We ran WC on NaAgS (space group I4/mmm) (remark: doubtful: it includes the strain energy of another functional's geometry) and found that its formation energy from the elements is -0.58 eV/atom. When LaY (space group P-6m2) ((0001)-plane biaxial strain: +3.6%) is calculated with PBE, the calculated electronic band gap is 0.00 eV. As measured, unstrained LaY (phase not stated) has a band gap of 0 eV (a metal, no gap). When Ti4Ni4GeSi3 (space group Pm) (at 16 GPa) is calculated with PBEsol, the cell parameter a is 5.953 angstrom, the b-axis length is 3.553 angstrom, the c-axis lattice parameter is 6.836 angstrom, the mass density is 6.696 g cm⁻³, the mean NN distance is 2.329 angstrom and the smallest first-neighbour distance of germanium is 2.286 angstrom. We ran r²SCAN+D4 on Mg<sub>2</sub>CdZnSe<sub>4</sub> (space group Cm) and found that its average electron effective mass is 0.17 m0. We ran r2SCAN on cubic KTO (-1.5% axial strain in the [111] direction) (remark: doubtful: the result may have an error that comes from the set-up or the analysis) and found that its average electron effective mass is 0.43 m0. In experiments on unstrained KTaO3 (perovskite, Pm-3m), the electron mass is 0.69 m_e. We ran r2SCAN on V<sub>3</sub>AsO<sub>7</sub> (space group R3m) and found that its calculated E<sub>g</sub> sampled on the k-grid (possibly larger than the full-zone gap, set to 0 when less than 0.1 eV) is 0.76 eV. We ran r²SCAN+D4 on Ca<sub>3</sub>Ga (space group Fm-3m) (at 4 gigapascals) and found that its calculated electronic band gap is 0.00 eV. When WAg (space group Cmmm) (at 7.5 gigapascals) is calculated with PBEsol, the cell volume per atom is 15.5 Å^3/atom. When RbMn<sub>2</sub>F<sub>5</sub> (space group Imma) is calculated with r2SCAN, the magnetic moment is 0.00 μ_B/atom. We ran vdW-DF-cx on ZrNbCN (space group P4/mmm) (-1% uniaxial strain along [001]) and found that its N(E) within ~0.2 eV of E<sub>F</sub> is 0.361 states/eV per atom, its mean carrier speed at the Fermi energy is 7.816 10⁵ m/s, its E<sub>strained</sub> − E<sub>unstrained</sub> is 2.428 meV atom⁻¹ and its axial stress under uniaxial loading (tensile positive) is -6.708 GPa. When In<sub>2</sub>GaAs<sub>3</sub> (space group Imm2) is calculated with PET-OMat-S (machine-learned potential), the Hill-averaged shear modulus G<sub>H</sub> is 27.57 GPa, the E<sub>VRH</sub> is 70.42 GPa, the ν<sub>H</sub> is 0.277, the Vickers hardness (empirical model) is 4.163 GPa, the longitudinal wave speed c<sub>L</sub> in a polycrystal is 4.126 km s⁻¹ and the speed of sound (shear waves, polycrystal) is 2.291 km s⁻¹. When SnReS2Se2 (space group P3m1) (+1% biaxial strain in the (0001) plane) is calculated with r2SCAN, the calculated electronic band gap is 0.00 eV. We ran MACE-MPA-0 (machine-learned potential) on Cd<sub>6</sub>B<sub>2</sub>C<sub>3</sub>O<sub>3</sub> (space group Pmm2) and found that its lowest zone-center optical phonon frequency (negative if imaginary) is -91.06 1/cm. When Mg<sub>3</sub>CdZn<sub>2</sub>Te<sub>6</sub> (space group P3m1) is calculated with PBEsol (remark: without LO-TO splitting), the highest phonon wavenumber at q = 0 (without LO–TO splitting) is 284 1/cm. We ran HSE06 on GaSe (space group P63/mmc) (started as wurtzite) and found that its calculated electronic band gap is 0.00 eV. When GaSe (ε) is measured, the band gap is 2.0 eV (298 K, direct). We ran PBE on In<sub>2</sub>AlP<sub>2</sub>As (space group P3m1) (at 2 gigapascals) (remark: doubtful) and found that its mean high-frequency relative permittivity is 10.61 and its n<sub>∞</sub> (orientational average) is 3.257.